Calculated properties

Within LDA, CaLi4AsP (space group P2/m) (remark: doubtful: it includes the strain energy of another functional's geometry) is found to have an enthalpy of mixing ΔH_mix from the R-3m end members CaLi4P2 and CaLi4As2 of 2.203 meV/atom. Ca2Li8AsP3 (space group Pm) was studied in optB88-vdW (remark: doubtful: it includes the strain energy of another functional's geometry), where its enthalpy of mixing ΔH_mix from the R-3m end members CaLi4P2 and CaLi4As2 equals 2.058 meV/atom.